DFT results

Compound; Space group; Method; Remark; Energy of mixing from Hf2TiSe6 and Hf2TiS6 in the R-3 structure [meV/atom]
Hf2S3Se3Ti; P1; optB88-vdW; doubtful: it includes the strain energy of another functional's geometry; 1.619